Computed values

We ran DFT (r2SCAN) on an O atom (bonded to 1 In and 2 Ga at 1.82 to 2.09 Å) in a-InGaO (In:Ga = 1:1) (undefected host, quenched structure no. 6) (remark: such values missed their lab check; a learned potential made the glass) and found that its ¹⁷O NMR quadrupolar coupling parameter C_Q is 5.08 MHz and its electric field gradient asymmetry parameter is 0.23. When a Rhᵢ center in GaAs (gallium arsenide) (spin magnetic moments of 1 and 0 μB in charge states 0 and -1, respectively) is calculated with DD-r²SCAN, the ε(0/-) − Ev is 0.96 eV and the Ec − ε(0/-) is 0.39 eV. When Va_O–Sc_Hf in HfZrO₄ (HZO) [Pc] (polar orthorhombic phase, Hf and Zr in alternate (001) planes, charge 0, spin 1/2, on the O site with 2 Hf and 1 Zr at a mean 2.11 Å, about C1 symmetry, nucleus: Hf with 6 O at 2.02 to 2.22 Å, 3.61 Å from the atom with the most spin) is calculated with PBEsol on HSE06 geometries (remark: the isotropic part lacks core polarization), the ¹⁷⁷Hf isotropic hyperfine parameter a_iso is 62.5 MHz and the ¹⁷⁷Hf dipolar HFC A_dip (A∥ = A_iso + 2A_dip) is 8.13 MHz. We ran DFT (PBEsol) on diffusion of the pair of substitutional Sn and a vacancy on Ni sites along the (011) twin boundary in MnP-type NiSi (remark: not checked against measurements; the defect's lowest form includes an antisite, and might come apart) and found that its segregation energy relative to the same defect in bulk NiSi (negative = favourable) is -0.71 eV. We ran r²SCAN+rVV10 on the etch step (*Si)SiI3 + HI(g) → *SiH + SiI4(g) (HI breaking the last Si-Si back bond; once the site has reacted with 2 HI) on Si(111) with a monolayer of H (one on each outermost Si atom) (1.15 nm² slab model) (remark: its k-points omit Γ, so the gap may be too wide) and found that its E_HOMO − E_vac of the slab before reaction is -5.39 eV and its slab LUMO energy vs. vacuum before the reaction step is -4.00 eV. We ran DFT (r2SCAN) on an O atom (bonded to 3 In and 1 Zn; 3.18 Å from the defect) at an O vacancy holding one H (charge +1; as H on metal; the missing O was bonded to 1 In and 3 Zn; nearest metals Zn at 1.9 Å, Zn at 2.3 Å, Zn at 2.5 Å, In at 2.8 Å and Zn at 3.8 Å) in amorphous 2:1:2 indium-gallium-zinc oxide (remark: such values missed their lab check; a learned potential made the glass) and found that its ¹⁷O NMR quadrupolar coupling parameter C_Q is 2.14 MHz and its electric field gradient asymmetry parameter is 0.57. When an O atom (bonded to 4 Zn; 2.98 Å from the defect) at an O vacancy holding one H (charge +1; as H on metal; the missing O was bonded to 2 In and 2 Zn; nearest metals Zn at 1.9 Å, Zn at 2.2 Å, In at 2.4 Å, In at 2.4 Å and Zn at 3.1 Å) in a-InZnO (In:Zn = 1:3) is calculated with DFT (r2SCAN) (remark: not checked against measurements; a learned potential made the glass; without the cell's charged background, about 0.2 eV higher per unit of positive charge; with the core hole its sign may differ), the O 1s XPS binding energy shift (initial-state approximation) referenced to the mean of all O sites in the defect-free film is 0.24 eV and the initial-state contribution to the O 1s binding energy shift, referenced to the same atom with no defect present is 0.04 eV. We ran RPBE//rev-vdW-DF2 on CH₃CH(CH₃)OH(ads) on Ir(111) (1.9 CH3C5H4/nm² preadsorbed) (lateral cell area: 1.61 nm²) (remark: the same calculation in rev-vdW-DF2 missed its lab check on clean surfaces) and found that its adsorption energy ΔE_ads (exothermic negative) is 0.22 eV. We ran PBEsol on HSE06 geometries on manganese on a lattice site in diamond (carbon) (charge 0, spin 1/2, about D2d symmetry, nucleus: C with 4 C at 1.54 to 1.55 Å, 2.96 Å from the atom with the most spin, mean of 8 alike) and found that its ¹³C isotropic hyperfine parameter a_iso is -1.19 MHz, its dipolar ¹³C hyperfine coupling constant T (A∥ = a_iso + 2T) is 0.78 MHz and its Voronoi atomic spin population ρ is -0.001 electrons. When a Ga atom (bonded to 4 O; 3.96 Å from the defect) at interstitial H (charge +1; as a hydroxyl; nearest metals Ga at 2.4 Å, Zn at 2.5 Å, In at 2.6 Å, In at 3.1 Å and Zn at 3.1 Å) in amorphous InGaZnO₄ cooled from the melt at 3 K/ps is calculated with DFT (r2SCAN) (remark: such values missed their lab check; a learned potential made the glass), the ⁷¹Ga quadrupole coupling constant (C_Q) is 19.9 MHz and the electric field gradient asymmetry parameter is 0.65. We ran rev-vdW-DF2 on the band of the antisymmetric Si-O stretch of O bonded to two Si (one mode per cell) at the reacting site before the step O-SiMe3* + Al2Me6 → O-Al2Me5* + SiMe4 (earlier: SiMe3(NMe2) binds at O-H and loses NMe2 as HNMe2) on OH-terminated α-cristobalite SiO₂(101) with 4.9 single Si-OH groups per nm² (A_cell = 1.6 nm²) and found that its mean internuclear distance r of the bonds taking part in the stretch is 1.640 Å. We ran DD-r²SCAN on Ag on Zn's site in wurtzite ZnO [P63mc] (in its lowest form at each charge) (remark: not checked against measurements) and found that its minimum principal component of the elastic dipole tensor, charge state -1, Fermi level at the valence band maximum (positive for expansion) is 6.8 eV, its middle eigenvalue of the elastic dipole tensor, charge state -1, EF at the valence band maximum (positive for lattice expansion) is 6.8 eV and its P1 in the -1 charge state for EF = Ev (elastic dipole principal values ordered P1 ≥ P2 ≥ P3, positive for dilatation of the crystal) is 7.5 eV.